Crystal, Symmetry, Method, Result
NiAuSb, F-43m, GGA-PBEsol, density of states within about 0.2 eV of the Fermi energy 0.530 states/eV per atom; ⟨v_F⟩ 7.447 10⁵ m/s; G_Hill 22.65 GPa; Young's modulus E in the Hill approximation 64.16 GPa; single-crystal elastic constant C11 161.9 GPa; single-crystal elastic constant C12 110.9 GPa
rock-salt ZnTe, -, WC, density of states within about 0.2 eV of the Fermi energy 0.528 states/eV per atom
Rh2CaBaGe2, P4mm, LDA, density of states within about 0.2 eV of the Fermi energy 0.602 states/eV per atom
Ni6VTa, Cmmm, AM05, density of states within about 0.2 eV of the Fermi energy 0.559 states/eV per atom